When GaN (gallium(III) nitride) (P-6m2) is calculated with LDA, the density of states within about 0.2 eV of the Fermi level is 0.297 states/eV per atom and the mean Fermi velocity is 5.016 10⁵ m/s.
When purple plague (AuAl2) (Fm-3m) is calculated with r²SCAN+D3(BJ), the density of states within about 0.2 eV of the Fermi level is 0.291 states/eV per atom and the mean Fermi velocity is 11.25 10⁵ m/s.
We ran r2SCAN on PtNi3Si4 (Pm) (+1.5% biaxial (001) strain at constant perpendicular cell length) and found that its density of states within about 0.2 eV of the Fermi level is 0.261 states/eV per atom, its energy relative to the unstrained cell is 7.198 meV/atom and its mean in-plane stress, positive in tension is 6.002 GPa.
When WCo3PtNi3 (P-4m2) is calculated with r2SCAN, the density of states within about 0.2 eV of the Fermi level is 0.782 states/eV per atom, the spin polarisation near the Fermi level is -25.46 % and the largest spin moment on one atom is 1.681 μB.
We ran PBE on In2Ga2As3F3 (R3) (with the lattice vectors of In2Ga2P3F3) and found that its density of states within about 0.2 eV of the Fermi level is 0.200 states/eV per atom.
When ordered TiSSe0.5Te0.5 (P3m1) (with the lattice vectors of Mo2S2SeTe) is calculated with rev-vdW-DF2, the density of states within about 0.2 eV of the Fermi level is 0.721 states/eV per atom.
When B2 TiRh (Pm-3m) is calculated with r2SCAN, the density of states within about 0.2 eV of the Fermi level is 1.384 states/eV per atom and the mean Fermi velocity is 3.616 10⁵ m/s.
We ran PBE on Os6Al2C (P4/mmm) and found that its density of states within about 0.2 eV of the Fermi level is 1.007 states/eV per atom.
We ran PBEsol on Sc2V2PtCu (P4/mmm) (at p = 8 GPa) and found that its density of states within about 0.2 eV of the Fermi level is 0.884 states/eV per atom.
When ordered Si0.5Sn0.5 (Pm-3m) is calculated with RPBE, the density of states within about 0.2 eV of the Fermi level is 0.551 states/eV per atom and the mean Fermi velocity is 13.19 10⁵ m/s.
When AlBP2 (P-3m1) is calculated with PBEsol, the density of states within about 0.2 eV of the Fermi level is 0.314 states/eV per atom.
We ran rSCAN on Sr2RuFeO6 (P4/mmm) and found that its density of states within about 0.2 eV of the Fermi level is 0.181 states/eV per atom, its spin polarisation near the Fermi level is -25.52 % and its largest spin moment on one atom is 3.579 μB.
We ran LDA on Ba3Al2Si2 (Immm) (-0.5% biaxial strain parallel to (001)) and found that its density of states within about 0.2 eV of the Fermi level is 0.492 states/eV per atom.
We ran RPBE on face-centered cubic gold and found that its density of states within about 0.2 eV of the Fermi level is 0.285 states/eV per atom, its mean Fermi velocity is 13.66 10⁵ m/s, its shear modulus (Hill average) is 30.02 GPa, its Young's modulus (Hill average) is 84.46 GPa, its elastic constant C11 is 169.6 GPa and its elastic constant C12 is 141.8 GPa. Measurements on it find a shear modulus of 27.5 GPa, a Young's modulus of 78 GPa (isotropic), a C11 of 186 GPa (single crystal, 298 K, adiabatic) and a C12 of 163.8 GPa (single crystal).
When Mg3PbS4 (Pm-3m) (with the lattice vectors of Mg3CdS4) is calculated with LAK, the density of states within about 0.2 eV of the Fermi level is 0.017 states/eV per atom.
When RuCoSi2 (P4/mmm) is calculated with PBE, the density of states within about 0.2 eV of the Fermi level is 0.460 states/eV per atom.